| Crystal | Case | Method | Remark | ZPE-uncorrected reaction energy (electronic energies only) [eV] | Reaction free energy at 200 °C with each gas at 1 bar [eV] | Reaction free energy at 300 °C with each gas at 1 bar [eV] | Reaction free energy at 400 °C with each gas at 1 bar [eV] |
|---|---|---|---|---|---|---|---|
| the reaction Ir(EtCp)(cod)(g) + AlI3(g) + 9/2 H2(g) → IrAl(s) + 15/2 C2H4(g) + 3/2 I2(g) | cod: 1,5-cyclooctadiene | RPBE//rev-vdW-DF2 | this method missed its lab check, putting depositions too far uphill | 1.46 | -1.07 | -1.66 | -2.23 |
| reaction Ir(CH2CHCH2)3(g) + 9/2 N2H4(g) → Ir(s) + 9 HCN(g) + 12 H2(g) | - | optB88-vdW//rev-vdW-DF2 | this method missed its lab check, putting depositions too far uphill | 8.71 | -4.63 | -6.77 | -8.93 |
| the reaction Cu(P(CH3)3)Cp(g) → Cu(s) + P(CH3)3(g) + 5/2 C2H2(g) | - | RPBE//rev-vdW-DF2 | this method missed its lab check, putting depositions too far uphill | 4.47 | 2.35 | 1.96 | 1.57 |
| the reaction Rh(C2H4)2(acac)(g) + 43/4 O2(g) → Rh(s) + 7 CO2(g) + 2 CO(g) + 15/2 H2O(g) | acac: acetylacetonate | r²SCAN+rVV10//rev-vdW-DF2 | this method missed its lab check, putting depositions too far uphill | -42.14 | -45.15 | -45.80 | -46.44 |
| the reaction WOF4(g) + 5 SiH2I2(g) → WSi2(s) + 2 SiF2(g) + SiO(g) + 10 HI(g) | - | rev-vdW-DF2 | this method missed its lab check, putting depositions too far uphill | 6.52 | 1.65 | 0.75 | -0.15 |
| reaction Ru(C6H6)(chd)(g) → Ru(s) + 5/3 C6H6(g) + C2H4(g) | chd: 1,3-cyclohexadiene | RPBE//rev-vdW-DF2 | this method missed its lab check, putting depositions too far uphill | -1.24 | -2.60 | -2.86 | -3.12 |
| reaction Ni(acac)2(g) + AlI3(g) + 5/2 H2(g) → NiAl(s) + 2 CH3CCC(CH3)O(g) + 2 H2O(g) + 3 HI(g) | acac: acetylacetonate | r²SCAN+rVV10//rev-vdW-DF2 | this method missed its lab check, putting depositions too far uphill | 5.69 | 3.11 | 2.59 | 2.08 |
| the reaction Ni(PF3)4(g) + 2 SiH3Cl(g) → NiSi2(s) + 4 PF3(g) + 2 H2(g) + 2 HCl(g) | - | optB88-vdW//rev-vdW-DF2 | this method missed its lab check, putting depositions too far uphill | 2.35 | -1.22 | -1.89 | -2.55 |
| reaction 16/3 Al3Sc(s) + Sc(Me-amd)3(g) → 4 Al4C3(s) + 1/3 ScH2(s) + 6 ScN(s) + 79/6 H2(g) | Me-amd: N,N'-dimethylacetamidinate | optB88-vdW//rev-vdW-DF2 | this method missed its lab check, putting depositions too far uphill | -16.68 | -25.33 | -26.45 | -27.61 |
| reaction Co(CO)3(NO)(g) + 2 SiH3N(CH3)2(g) → CoSi2(s) + 2 CH3NCH2(g) + 3 CO(g) + 4 H2(g) + NO(g) | - | RPBE//rev-vdW-DF2 | this method missed its lab check, putting depositions too far uphill | 4.65 | -0.27 | -1.15 | -2.03 |
| reaction Ru(C6H6)(chd)(g) + SiCl4(g) + H2(g) → RuSi(s) + 2 C6H6(g) + 4 HCl(g) | chd: 1,3-cyclohexadiene | optB88-vdW//rev-vdW-DF2 | this method missed its lab check, putting depositions too far uphill | 0.93 | -1.39 | -1.83 | -2.26 |
| reaction Ir(EtCp)(cod)(g) + SiHCl3(g) + 7/2 H2(g) → IrSi(s) + cyclo[C(CHCH3)CHCHCHCH](g) + 2 C2H4(g) + C2H2(g) + 2 CH4(g) + 3 HCl(g) | cod: 1,5-cyclooctadiene | r²SCAN+rVV10//rev-vdW-DF2 | this method missed its lab check, putting depositions too far uphill | 3.12 | -0.12 | -0.80 | -1.47 |
| reaction 5/3 Al(C2H5)3(g) + 1/2 [CoCl2]2(g) → CoAl(s) + 2/3 AlCl3(g) + 5 C2H4(g) + 5/2 H2(g) | - | RPBE//rev-vdW-DF2 | this method missed its lab check, putting depositions too far uphill | 0.42 | -3.73 | -4.45 | -5.16 |
| the reaction Nb(CH3O)5(g) + 4 SiH3Cl(g) → NbSi2(s) + 2 SiCl2(g) + 5 CO(g) + 27/2 H2(g) | - | r²SCAN+rVV10//rev-vdW-DF2 | this method missed its lab check, putting depositions too far uphill | 13.69 | 2.25 | 0.31 | -1.64 |
| reaction 3 Mo(N(CH3)2)4(g) + SiH3CH3(g) → Mo3Si(s) + 12 CH3NCH2(g) + 7 H2(g) + CH4(g) | - | optB88-vdW//rev-vdW-DF2 | this method missed its lab check, putting depositions too far uphill | 8.66 | -4.29 | -6.57 | -8.87 |
| reaction PtCl2(CO)2(g) + 2 SiH3N(CH3)2(g) → PtSi(s) + 2 CH3NCH2(g) + SiCl2(g) + 2 CO(g) + 4 H2(g) | - | rev-vdW-DF2 | this method missed its lab check, putting depositions too far uphill | 2.40 | -1.94 | -2.72 | -3.50 |
| reaction 3 Ir(CH2CHCH2)3(g) + 5 SiH4(g) → Ir3Si5(s) + 9 CH3CHCH2(g) + 11/2 H2(g) | - | r²SCAN+rVV10//rev-vdW-DF2 | this method missed its lab check, putting depositions too far uphill | -13.12 | -17.67 | -18.69 | -19.70 |
| reaction Ni(dmap)2(g) + SiH4(g) → NiSi(s) + 2 CH3N(CH3)CH2C(CH3)O(g) + 3 H2(g) | dmap: 1-dimethylamino-2-propoxide | optB88-vdW//rev-vdW-DF2 | this method missed its lab check, putting depositions too far uphill | 0.09 | -2.66 | -3.15 | -3.65 |
| the reaction 1/2 CoSi(s) + Si2Cl6(g) → 1/2 CoSi2(s) + 3/2 SiCl4(g) | - | optB88-vdW//rev-vdW-DF2 | not checked against measurements | -0.13 | -0.40 | -0.45 | -0.49 |
| Ir₄Si₅ deposition via 4 IrCl(CO)₃(g) + 14 SiH₃Cl(g) → Ir₄Si₅(s) + 9 SiCl₂(g) + 12 CO(g) + 21 H₂(g) | - | r²SCAN+rVV10//rev-vdW-DF2 | this method missed its lab check, putting depositions too far uphill | 12.68 | -3.24 | -6.19 | -9.16 |
| reaction Ti(CH3CH(CH3)O)4(g) + 2 Al(N(CH3)2)3(g) → TiAl2(s) + 4 CH3CHCH2(g) + 2 CH3NCH2(g) + 4 HCN(g) + 4 CO(g) + 13 H2(g) | - | RPBE//rev-vdW-DF2 | this method missed its lab check, putting depositions too far uphill | 21.52 | 1.42 | -2.00 | -5.44 |
| Mo(s) formation from Mo(C₆H₆)₂(g) and 9 CH₃OH(g) with 9 CO(g) and 12 CH₄(g) as by-products | - | r²SCAN+rVV10//rev-vdW-DF2 | this method missed its lab check, putting depositions too far uphill | 0.11 | -8.57 | -10.13 | -11.67 |
| reaction 1.321 NbSi2(s) + NbCl5(g) → 0.4643 Nb5Si3(s) + 5/4 SiCl4(g) | - | optB88-vdW//rev-vdW-DF2 | this method missed its lab check, putting depositions too far uphill | -0.53 | -0.59 | -0.60 | -0.61 |
| reaction WF₆(g) + 3/2 SiH₂I₂(g) → W(s) + 3/2 SiF₄(g) + 3 HI(g) | - | r²SCAN+rVV10//rev-vdW-DF2 | this method missed its lab check, putting depositions too far uphill | -3.27 | -4.49 | -4.72 | -4.95 |
| reaction 1/2 [RhCl(CO)2]2(g) + 4/3 SiH3CH3(g) → RhSi(s) + 1/3 SiHCl3(g) + 2 CO(g) + 11/6 H2(g) + 4/3 CH3(g) | - | r²SCAN+rVV10//rev-vdW-DF2 | this method missed its lab check, putting depositions too far uphill | 1.81 | -0.76 | -1.23 | -1.70 |
| reaction 20 CoSi2(s) + Co(iPr-dad)2(g) → Si3N4(s) + 21 CoSi(s) + 16 SiC(s) + 16 H2(g) | iPr-dad: 1,4-diisopropyl-1,4-diazabutadiene | rev-vdW-DF2 | this method missed its lab check, putting depositions too far uphill | -11.23 | -21.73 | -23.21 | -24.68 |
| reaction MoF6(g) + 7/2 SiH4(g) → MoSi2(s) + 3/2 SiF4(g) + 7 H2(g) | - | rev-vdW-DF2 | this method missed its lab check, putting depositions too far uphill | -8.10 | -10.16 | -10.55 | -10.95 |
| reaction 2 RuCl4(g) + 17/3 SiH3N(CH3)2(g) → Ru2Si3(s) + 8/3 SiHCl3(g) + 17/3 CH3NCH2(g) + 10 H2(g) | - | optB88-vdW//rev-vdW-DF2 | this method missed its lab check, putting depositions too far uphill | -4.70 | -11.87 | -13.10 | -14.35 |
| reaction 3/4 WSi2(s) + WOCl4(g) → 1/2 SiO2(s) + 7/4 W(s) + SiCl4(g) | - | RPBE//rev-vdW-DF2 | this method missed its lab check, putting depositions too far uphill | -2.39 | -2.21 | -2.18 | -2.15 |
| reaction TiCpCl3(g) + 3/2 [AlCl3]2(g) + 9/2 H2(g) → TiAl(s) + AlCp(g) + AlCl3(g) + 9 HCl(g) | - | optB88-vdW//rev-vdW-DF2 | this method missed its lab check, putting depositions too far uphill | 13.37 | 10.35 | 9.75 | 9.16 |
| the reaction 1/2 [Cu(Me-amd)]2(g) + 8/3 [AlH(CH3)2]2(g) → CuAl(s) + 1/3 Al(Me-amd)(CH3)2(g) + 2/3 AlH2(Me-amd)(g) + 10/3 Al(CH3)3(g) + 2 H2(g) | Me-amd: N,N'-dimethylacetamidinate | optB88-vdW//rev-vdW-DF2 | this method missed its lab check, putting depositions too far uphill | 0.09 | -2.45 | -2.93 | -3.41 |
| overall reaction Ti(C₆H₆)₂(g) + 4 SiHCl₃(g) = TiSi₂(s) + 2 C₆H₆(g) + 2 SiCl₄(g) + 4 HCl(g) | - | optB88-vdW//rev-vdW-DF2 | this method missed its lab check, putting depositions too far uphill | 1.82 | 0.11 | -0.24 | -0.58 |